Calculated properties

Task: estimate the DFT-PBE result for the (0001) surface of delta-Pd2Al3 (P-3m1) (20.9 Å film).
Answer: average DOS within approximately ±0.2 eV of the Fermi level 0.239 states/eV per atom